Computed values

| Compound | System | Method | Remark | Result |
|---|---|---|---|---|
| c-indium sesquioxide | F in an interstitial position neighboring Zr incorporated on the In sublattice (F_i–Zr_In), charge +1, spin 1/2, on the In site with 6 O at a mean 2.19 Å, about C1 symmetry, nucleus: In with 6 O at 2.11 to 2.33 Å, 2.33 Å from the atom with the most spin | HSE06 | a lower, rearranged state exists | ¹¹⁵In nuclear quadrupole coupling constant 141 MHz; nuclear quadrupole coupling asymmetry η 0.87; Voronoi spin population of the atom -0.003 electrons; s-orbital spin population in the atom's PAW sphere -0.002 electrons; integrated p spin density inside the atomic PAW sphere -0.003 electrons |
| sapphire (aluminium oxide) | Zn incorporated on the Al sublattice neighboring Ge incorporated on the Al sublattice (Zn_Al–Ge_Al), charge -1, spin 1/2, about C3 symmetry, nucleus: O with 2 Al at 1.83 Å, 1 Ge at 1.99 Å and 1 Zn at 2.22 Å, 1.99 Å from the atom with the most spin, mean of 3 alike | HSE06 | this charge is never the stable one | isotropic part of the ¹⁷O hyperfine tensor -57.6 MHz; ¹⁷O anisotropic HFCC A_aniso (A∥ = A_iso + 2A_aniso) -9.88 MHz; CQ(¹⁷O) 3.15 MHz; nuclear quadrupole coupling asymmetry η 0.62; Voronoi spin population of the atom 0.059 electrons; s-orbital spin population in the atom's PAW sphere 0.006 electrons |
| amorphous Ga2O3 (a-Ga2O3) | O atom (bonded to 3 Ga; 2.74 Å from the defect) at an O vacancy holding two H (charge 0; as two H on metals; the missing O was bonded to 3 Ga; nearest metals Ga at 1.9 Å, Ga at 2.2 Å, Ga at 2.6 Å, Ga at 2.7 Å and Ga at 2.9 Å) | r²SCAN | not checked against measurements; a learned potential made the glass; with the core hole its sign may differ | initial-state contribution to the O 1s binding energy shift from the average over O atoms in the defect-free film -0.51 eV; change in the atom's initial-state O 1s binding energy on introducing the defect -0.10 eV |
| gaseous InC12H33OSi3 in the saturated vapor over solid In2(C4H11OSi)2(CH2SiMe3)4 (C4H11OSi has SMILES C[Si](C)(C)C[O-], CH2SiMe3 has SMILES C[Si](C)(C)[CH2-]) | molecular crystal, space group P-1, 2 formula units per primitive cell, hypothetical packing copied from the Ga analogue | PBE0-D4//rev-vdW-DF2 | the same calculation in rev-vdW-DF2 missed its lab check on differences between like compounds; melting and decomposition are ignored; this method overstates metal-organics' vapor pressures, on average over tenfold; a very soft mode may overstate the entropy and pressure | mol. frac. at temp. where VP is 1 Torr 4e-07 |
| a-GaZnO (Ga:Zn = 1:5) | O atom (bonded to 2 Ga and 1 Zn at 1.83 to 2.01 Å), sample 3, generated by quenching, no defect introduced | r²SCAN with semicore states | such values missed their lab check; a learned potential made the glass | ¹⁷O NMR quadrupolar coupling parameter C_Q 5.12 MHz |
| elemental silicon | S at a substitutional site neighboring Pt at a substitutional site (S_Si–Pt_Si), charge 0, spin 1, about C3v symmetry, nucleus: Si with 4 Si at 2.35 to 2.36 Å, 5.81 Å from the atom with the most spin, mean of 3 alike | PBEsol on HSE06 geometries | the ground state is unsure; a mean over unlike nuclei or directions; not a gapped ground state in this method; sensitive to the k-mesh; the isotropic part lacks core polarization | Fermi-contact hyperfine coupling a for silicon-29 -6.16 MHz; ²⁹Si anisotropic hyperfine parameter b (with A∥ = a + 2b) -0.25 MHz |
| elementary step MoO2Br2* → MoOBr2* + O* on CH3-covered Mo(321) with 7.2 preadsorbed CH3 per nm² | lateral cell area: 1.11 nm² | harmonic transition-state theory on RPBE//rev-vdW-DF2 | the barrier may be too high, as the path starts above the reactants' lowest state; the layer rearranges into a higher form than its reference, and a lower one may exist; the search may have missed a lower arrangement of the layer; may be too fast, as any rise to the separated fragments isn't counted | log₁₀ of the reaction probability per gas-surface collision at 300 °C, without blocking by the layer -9.7 |
| In vacancy near the interface of HfO2 on an In-terminated InAs(001) surface | in InAs, 1.0 Å from HfO2/InAs interface 2, lower cation-terminated InAs(001) face, site coordinated by 2 As and 2 O | HSE06 | one site in one model; the defect moves or rebonds away from this site | net spin polarization N↑ − N↓ in charge state +1 0.00 μB; shortest O-As distance across the vacancy in charge state +1 1.77 Å |